Computed values

With rev-vdW-DF2 on r2SCAN+rVV10 geometries, we obtain for lone zinc atom on a free-standing one-layer 1H-MoTe<sub>2</sub> membrane with one missing Te atom in the top face (remark: not checked against measurements; assumes that the spin changes freely) a penetration barrier from above, relative to the landing site of 2.77 eV and an activation energy for passing through the sheet from below, starting from the landing site of 1.66 eV. With r2SCAN+rVV10, we obtain for O/Cl-Ge(111) (one Cl atop every surface Ge, 1.6 O per nm²) (1.25 nm² slab cell) (remark: a rebuilt layer, which a real surface needn't reach; from a provisional projection) a mean ICOHP of the intact Ge–Ge back bonds before modification, for surface Ge bonded to 1 O of the added atoms of -5.25 eV and an avg. ICOHP (Ge–Ge back bonds, intact), after modification, surface Ge bound to 1 added O of -5.30 eV. Calculations on the complex formed by substitutional Nb on the Hf site and an O monovacancy in monoclinic HfO<sub>2</sub> (charge +2, spin 1/2, on the O site with 3 Hf at a mean 2.08 Å, about C1 symmetry, nucleus: O with 1 Nb at 1.97 Å and 2 Hf at 2.12 to 2.17 Å, 1.97 Å from the atom with the most spin) with HSE06 yield a ¹⁷O HFC principal value A<sub>ii</sub> (lowest in magnitude) of 7.68 MHz, an intermediate-magnitude principal value of the ¹⁷O hyperfine tensor of 9.38 MHz, a largest-magnitude principal value of the ¹⁷O hyperfine tensor of -9.44 MHz and a core contribution to the ¹⁷O Fermi contact term of 1.95 MHz. Calculations on substitutional W on the Hf site in ZrHfO<sub>4</sub> (Pc) (polar orthorhombic phase, Hf and Zr in alternate (001) planes, charge -1, spin 3/2, about C1 symmetry, nucleus: Zr with 7 O at 2.05 to 2.24 Å, 3.41 Å from the atom with the most spin) with HSE06 yield a Voronoi spin population of the atom of 0.008 electrons, a spin-up minus spin-down s occupation in the atom's PAW sphere of 0.003 electrons and an atomic d spin population ρ<sub>d</sub> (PAW sphere) of 0.005 electrons.